Simulation summary

According to r²SCAN, Hf6Sn2As [P-62m] has a reflectance (450 nm) of 44 %, a reflectance (550 nm) of 61 %, a reflectance (633 nm) of 55 % and a reflectance (650 nm) of 55 %.
At the r²SCAN level, NdZn5 [P6/mmm] shows a bulk modulus of 87 GPa.